When RuSnPb (Ima2) is calculated with HISS, the longitudinal sound velocity vl (polycrystalline) is 4.218 km/s, the S-wave velocity of the polycrystalline material is 2.296 km/s and the θD from the mean sound velocity is 280.9 K.
When CuNi₈Co₄ (C2/m, monoclinic) is calculated with PBEsol, the longitudinal sound velocity vl (polycrystalline) is 6.335 km/s, the S-wave velocity of the polycrystalline material is 3.446 km/s and the θD from the mean sound velocity is 523.4 K.
We ran PBEsol on GaAlBe₂Si₂N₆ (P1, triclinic) and found that its longitudinal sound velocity vl (polycrystalline) is 10.30 km/s, its S-wave velocity of the polycrystalline material is 6.145 km/s and its θD from the mean sound velocity is 967.6 K.
We ran PBEsol on Ti₂HfSi₃ (C2, monoclinic) and found that its longitudinal sound velocity vl (polycrystalline) is 6.638 km/s, its S-wave velocity of the polycrystalline material is 3.879 km/s and its θD from the mean sound velocity is 516.0 K.
We ran PBEsol on Ni₁₂Co₅Fe (Cmmm, orthorhombic) and found that its longitudinal sound velocity vl (polycrystalline) is 6.449 km/s, its S-wave velocity of the polycrystalline material is 3.543 km/s and its θD from the mean sound velocity is 538.0 K.
When CuZr₄Se₄S₄ (F4̄3m, cubic) is calculated with SevenNet-l3i5 (machine-learned potential), the longitudinal sound velocity vl (polycrystalline) is 4.342 km/s, the S-wave velocity of the polycrystalline material is 2.241 km/s and the θD from the mean sound velocity is 262.8 K.
When Rh₅CrV₂ (Amm2, orthorhombic) is calculated with r2SCAN (remark: not the ground state), the longitudinal sound velocity vl (polycrystalline) is 6.203 km/s, the S-wave velocity of the polycrystalline material is 3.329 km/s and the θD from the mean sound velocity is 465.5 K.
We ran PET-MAD-S 1.6 (machine-learned potential) on IrMoTaTi (F4̄3m, cubic) and found that its longitudinal sound velocity vl (polycrystalline) is 4.943 km/s, its S-wave velocity of the polycrystalline material is 2.636 km/s and its θD from the mean sound velocity is 349.3 K.
We ran PBEsol on Ni₈PtCo₂ (C2/m, monoclinic) and found that its longitudinal sound velocity vl (polycrystalline) is 5.948 km/s, its S-wave velocity of the polycrystalline material is 3.189 km/s and its θD from the mean sound velocity is 478.7 K.
When V16ON (Cmmm) is calculated with PBEsol, the longitudinal sound velocity vl (polycrystalline) is 6.984 km/s, the S-wave velocity of the polycrystalline material is 3.349 km/s and the θD from the mean sound velocity is 488.1 K.
When GaAl₂Ir₂La₂ (C2/m, monoclinic) is calculated with PBEsol, the longitudinal sound velocity vl (polycrystalline) is 4.263 km/s, the S-wave velocity of the polycrystalline material is 2.228 km/s and the θD from the mean sound velocity is 272.4 K.
When Mn2IrAl (F-43m) is calculated with MACE-MPA-0 (machine-learned potential), the longitudinal sound velocity vl (polycrystalline) is 4.811 km/s, the S-wave velocity of the polycrystalline material is 2.522 km/s and the θD from the mean sound velocity is 354.3 K.
When Mg₆STeSe₄ (C2/m, monoclinic) is calculated with PBEsol, the longitudinal sound velocity vl (polycrystalline) is 5.376 km/s, the S-wave velocity of the polycrystalline material is 3.200 km/s and the θD from the mean sound velocity is 384.4 K.
We ran MACE-MPA-0+D3(BJ) (machine-learned potential) on AlIrNbLi (F4̄3m, cubic) and found that its longitudinal sound velocity vl (polycrystalline) is 5.957 km/s, its S-wave velocity of the polycrystalline material is 3.325 km/s and its θD from the mean sound velocity is 455.5 K.
In experiments on NbC (Fm-3m), the Debye temperature is 742 K (from elastic constants, per gram-atom basis, average or preferred value). When rock-salt NbC is calculated with PET-OMat-S (machine-learned potential), the longitudinal sound velocity vl (polycrystalline) is 7.961 km/s, the S-wave velocity of the polycrystalline material is 4.434 km/s and the θD from the mean sound velocity is 652.6 K.
When CdInGaGeN4 (I-4) is calculated with PBEsol, the longitudinal sound velocity vl (polycrystalline) is 6.196 km/s, the S-wave velocity of the polycrystalline material is 3.309 km/s and the θD from the mean sound velocity is 466.4 K.
We ran PBEsol on Pt₄Fe₃Ti₂ (C2/m, monoclinic) and found that its longitudinal sound velocity vl (polycrystalline) is 4.955 km/s, its S-wave velocity of the polycrystalline material is 2.590 km/s and its θD from the mean sound velocity is 359.6 K.
When Ga₂Hg₃ZnV₂ (Fmmm, orthorhombic) is calculated with HSE06, the longitudinal sound velocity vl (polycrystalline) is 4.017 km/s, the S-wave velocity of the polycrystalline material is 2.090 km/s and the θD from the mean sound velocity is 272.3 K.
We ran PBEsol on Zr₂Sc₂SeS₅ (Pm, monoclinic) and found that its longitudinal sound velocity vl (polycrystalline) is 4.944 km/s, its S-wave velocity of the polycrystalline material is 3.093 km/s and its θD from the mean sound velocity is 365.4 K.
We ran HSE06 on WTiTaZrC₄ (Cm, monoclinic) and found that its longitudinal sound velocity vl (polycrystalline) is 7.590 km/s, its S-wave velocity of the polycrystalline material is 4.566 km/s and its θD from the mean sound velocity is 677.5 K.
When CuAgCo (C2/m, monoclinic) is calculated with PBEsol, the longitudinal sound velocity vl (polycrystalline) is 4.702 km/s, the S-wave velocity of the polycrystalline material is 2.152 km/s and the θD from the mean sound velocity is 307.9 K.
When Zr4PtIn2Ga (I4/mmm) is calculated with PBEsol, the longitudinal sound velocity vl (polycrystalline) is 4.505 km/s, the S-wave velocity of the polycrystalline material is 2.374 km/s and the θD from the mean sound velocity is 293.2 K.
When ZrTi3Pd12 (P-3m1) is calculated with PBEsol, the longitudinal sound velocity vl (polycrystalline) is 5.601 km/s, the S-wave velocity of the polycrystalline material is 3.014 km/s and the θD from the mean sound velocity is 408.3 K.
We ran PBEsol on Ir₄PdNiSi₄ (C2/m, monoclinic) and found that its longitudinal sound velocity vl (polycrystalline) is 4.891 km/s, its S-wave velocity of the polycrystalline material is 2.064 km/s and its θD from the mean sound velocity is 289.7 K.